Q: What does LDA give for tetragonal Ru4RhPt3 (space group P4mm)?
A: The electronic DOS in a window of about ±0.2 eV centered on the Fermi energy is 1.136 states/eV per atom.

Q: What does HSE06 give for a (10-10) slab of trigonal WCo4Al (space group P-3m1) (8.0 Å thick layer)?
A: The computed energy gap is 0.00 eV.

Q: What does HSEsol give for tetragonal YAuBi2 (space group P4/nmm)?
A: The electronic DOS in a window of about ±0.2 eV centered on the Fermi energy is 0.334 states/eV per atom.

Q: What does PBEsol give for a neutral In vacancy in tetragonal MgIn2 (space group I4/mmm) (27 atoms/cell)?
A: The avg. 1NN radial relaxation around the defect (+ outward, − inward) is -0.037 Å and the maximum host-atom displacement Δr_max is 0.106 Å.

Task: estimate the WC result for a (110) slab of monoclinic PtNiSb4 (space group P2/m) (9.5 Å thick layer) (remark: doubtful: it includes the strain energy of another functional's geometry).
Answer: surface energy 0.83 J/m^2

Q: What does PBEsol give for the (010) surface of V6Mo2Mn (space group C2/m) (8.5 Å film)?
A: The work function Φ is 4.84 eV.

Task: estimate the PBEsol result for a (100) slab of tetragonal ErFe2Si2 (space group I4/mmm) (5.8 Å thick layer).
Answer: work function Φ 4.03 eV

Task: estimate the r2SCAN+D3(BJ) result for N replacing O (14-fold site) in tetragonal Ba3GaO5 (space group I4/mcm) (1 out of 20).
Answer: electronic DOS in a window of about ±0.4 eV centered on the Fermi energy 0.924 states/eV per atom

Task: estimate the PBEsol result for tetragonal Fe3Pt4Ni5 (space group P-4m2).
Answer: electronic DOS in a window of about ±0.4 eV centered on the Fermi energy 0.950 states/eV per atom, spin polarisation of the electronic states near the Fermi level -57.16 % and maximum local spin moment 3.075 Bohr magnetons

Task: estimate the r²SCAN result for a (001) slab of tetragonal ScMn4P2 (space group P42/mnm) (9.1 Å thick layer) (remark: doubtful).
Answer: average nearest-neighbor distance 2.269 Å, extent of the slab's atomic coordinates along the surface normal 7.489 Å and shortest interatomic distance d_min 2.111 Å

Q: What does HSE06 give for a neutral Ag-on-Zn antisite in Pd3AgZn (space group C2/m) (30-atom cell)?
A: The electronic DOS in a window of about ±0.4 eV centered on the Fermi energy is 0.246 states/eV per atom.

Task: estimate the HSE06 result for the (100) surface of BaEr2NiO5 (space group Immm) (3.7 Å film).
Answer: computed energy gap 3.34 eV